According to r2SCAN, tetragonal BaCoNiP2 (I-4m2) has a magnetization M of 0.31 μB/atom.